DFT results

Compound; Space group; Case; Method; Remark; Result
AgHg2AlS4; I-42m; -; LDA; doubtful: it includes the strain energy of another functional's geometry; formation energy -0.54 eV/atom
Mg6Zn3HgS2Te8; Cm; +1% biaxial strain in the (100) plane; PET-MAD-S 1.6+D3(BJ) (machine-learned potential); -; "energy relative to the unstrained cell 1.400 meV/atom; mean in-plane stress, positive in tension 0.744 GPa"
bismuth chromium chloride (BiCrCl₆); C2; 120° spin-spiral state; HSE06; -; magnetic moment 0.00 μB/atom
Ag-Al compound Ag₂Al; Cmcm; -; PBEsol; -; formation energy -0.12 eV/atom
Mo12Al3Ir; Fm-3; -; SevenNet-0 (machine-learned potential); -; "longitudinal speed of sound in a polycrystal 5.984 km/s; transverse speed of sound in a polycrystal 2.891 km/s; elastic Debye temperature 387.7 K"
titanium tin tantalum sulfide (TiSnTaS₆); P3m1; -0.5% axial strain in the [112̄0] direction; rVV10; -; "density of states within about 0.2 eV of the Fermi level 0.334 states/eV per atom; energy relative to the unstrained cell 0.200 meV/atom; uniaxial stress, positive in tension -0.635 GPa"
barium hafnium lead oxide (BaHfPb₂O₆); P4mm; -; MACE-MPA-0 (machine-learned potential); -; formation energy -2.26 eV/atom
nickel gallium tin antimonide (Ni₄GaSn₂Sb); I4/mmm; -; HISS; doubtful: the k-mesh, or the interpolation on it, may be too coarse; density of states within about 0.2 eV of the Fermi level 0.453 states/eV per atom